DFT results

Lu<sub>2</sub>BiSbO<sub>6</sub> [R3] ((0001) in-plane biaxial strain of +1%, no out-of-plane cell relaxation) was studied in DFT (r2SCAN) (remark: doubtful), where its lowest optical phonon at the zone centre (negative if imaginary) equals 38.29 cm⁻¹, its mean electronic relative permittivity equals 3.961, its long-wavelength refractive index (mean over directions) equals 1.990 and its birefringence (extraordinary less ordinary index) equals -0.059.
Within DFT (r2SCAN), Ca<sub>2</sub>PdNiZn [Imm2] ((001) in-plane biaxial strain of +3%, no out-of-plane cell relaxation) is found to have a lowest optical phonon at the zone centre (negative if imaginary) of 97.65 cm⁻¹.